First-principles data

DFT (PBEsol) run on monoclinic ordered Ta0.5Nb0.5WO4 (Pm), +1% uniaxial strain along [001] finished: V/N = 11.3 Å³ per atom
DFT (PBEsol) run on rhombohedral ordered Cd0.5Zn0.5Te (R3m), +3.6% shear strain between [1-100] and [0001] finished: ΔE vs. the undeformed cell = 1.950 meV/atom, shear stress τ = 0.552 GPa
mBJ run on monoclinic YSc4N5 (C2/m), +2% biaxial strain in the (001) plane, other dimensions held finished: calculated band gap = 0.99 eV
DFT (PBEsol) run on cubic Mo2Co (Fm-3m), at 2.5 GPa (remark: not the ground state; doubtful) finished: largest local spin magnetic moment μ_spin = 0.004 μ_B
PBE+U run on orthorhombic Mn2Fe3O8 (Cmce) finished: V/N = 11.6 Å³ per atom
DFT (PBE) run on monoclinic ordered Ge0.25Si0.75 (C2/m), -0.75% uniaxial strain along [100] finished: cell length a = 12.90 Å, unit-cell edge length b = 3.924 Å, c-axis lattice parameter = 6.793 Å, ρ_calc = 3.077 g/cm³, mean NN distance = 2.380 Å, shortest bond length from Ge to its first coordination sphere = 2.408 Å
MACE-MPA-0 (machine-learned potential) run on MnFeAl2Sn2 (P-4m2), -2.4% biaxial strain in the (001) plane finished: ΔE vs. the undeformed cell = 7.926 meV/atom, direction-averaged in-plane stress σ_ip (positive for tension) = -3.151 GPa
DFT (PBE) run on cubic ordered Rb0.75Na0.25MgF3 (Im-3m), +0.75% biaxial strain in the (111) plane finished: electron effective mass = 0.50 m_0
HSE06 hybrid DFT run on orthorhombic ordered Hf0.5Zr0.25Ti0.25O2 (C222), +1.5% biaxial strain in the (001) plane, other dimensions held finished: calculated band gap = 4.57 eV
PBE+D3 run on tetragonal ordered Mg0.5Cd0.25Zn0.25O (P4/mmm), P4mm order with 57% unlike pairs (remark: doubtful: it includes the strain energy of another functional's geometry) finished: configurational energy relative to the ordered P4mm structure containing 29% unlike pairs = -4.884 meV/atom
DFT (PBEsol) run on monoclinic TiSn3S4Se4 (C2/m), -2.4% uniaxial strain along [001] finished: DOS within ~0.4 eV of E_F = 0.263 states/eV per atom, ΔE vs. the undeformed cell = 3.285 meV/atom, axial stress under uniaxial loading (tensile positive) = -1.544 GPa
r2SCAN meta-GGA run on orthorhombic Ba2CdGeO5 (Pmm2), at 3 GPa finished: V/N = 16.3 Å³ per atom